With r2SCAN molecular dynamics, we obtain for the recoil ejection of O from the surface of bare rutile SnO2(110) (kick 50° from the outward normal at a random open azimuth to the O atom, which has 2 O-Sn bonds to the surface and is outermost, 1.29 nm² cell at 0 K, one trajectory after a recoil of 7.515 eV) a maximum restoring force on the O atom of 3.18 eV/Å, an O height change z − z0 at the peak restoring force of 0.63 Å, an off-normal flight angle at the point of O escape of 68 °, a lateral kinetic energy of the O atom as it clears the surface of 1.25 eV, a kinetic energy of the substrate when O clears the surface of 0.59 eV and a max atomic displacement (slab atoms, at the time of O escape) of 0.28 Å.
With r²SCAN, we obtain for an O atom (bonded to 3 Ga at 1.82 to 2.13 Å) in a-Ga2O3 (defect-free, quenched sample 8) (remark: such values missed their lab check; a learned potential made the glass) a ¹⁷O quadrupolar coupling constant C_Q of 6.20 MHz and an EFG tensor asymmetry of 0.47.